Computed values

Task: estimate the r2SCAN result for KAgC2N2 (space group R-3m).
Answer: mean electron effective mass 0.80 electron masses

Q: What does r²SCAN+D3(BJ) give for P4S9 (space group P21/c) (+2% uniaxial strain along [100]) (remark: doubtful: two programs disagree under rVV10)?
A: The mean electron effective mass is 1.72 electron masses.

Q: What does LDA give for Be3Zn3SeTe5 (space group P3m1, #156)?
A: The mean electron effective mass is 0.17 electron masses.

Q: What does non-SCC DFTB+LJ (tight binding) give for CH4 (methane) (space group I-43m, #217) (at a pressure of 1.5 GPa) (remark: doubtful)?
A: The mean electron effective mass is 2.46 electron masses.

Q: What does rev-vdW-DF2 give for MoW3Se7Te (space group P3m1, #156)?
A: The mean electron effective mass is 0.64 electron masses.

Task: estimate the mBJ result for NaAl2S3I (space group Cm, #8) (remark: doubtful).
Answer: mean electron effective mass 0.57 electron masses

Q: What does PBEsol give for MgBe3Se4 (space group P-43m) (+3% biaxial strain in the (001) plane, other dimensions held)?
A: The mean electron effective mass is 0.44 electron masses.

Task: estimate the LDA+U result for cubic perovskite thallium manganese fluoride (uniaxial [001] strain of +2%, laterally clamped) (remark: doubtful).
Answer: mean electron effective mass 0.46 electron masses